Simulation summary

zinc-blende gallium arsenide (F-43m) (under 6 GPa pressure) was studied in RPBE, where its calculated bandgap energy equals 1.1 eV. Experimentally, GaAs (F-43m) at ambient pressure has a band gap of 1.43 eV (bulk).
Within GLLB-SC, carbon dioxide phase V is found to have an electron effective mass m* of 1.07 mₑ.
Within HSE06@PBE, orthorhombic sodium nitrite (Imm2) (under +2.25% shear between [010] and [100]) is found to have a calculated bandgap energy of 4.3 eV. Experimentally, unstrained NaNO2 (Imm2) has an optical gap of 3.14 eV (293 K).
cubic Zr3Si (Pm-3m) (at the lattice parameters of Zr3Al) was studied in DFT-PBEsol, where its electronic DOS in a window of about ±0.2 eV centered on the Fermi energy equals 1.045 states/eV per atom, its Fermi-surface average of v_F equals 3.385 10⁵ m/s, its polarization-averaged intraband plasma energy equals 4.609 eV and its direction-averaged ρλ equals 9.954 10⁻¹⁶ Ω m².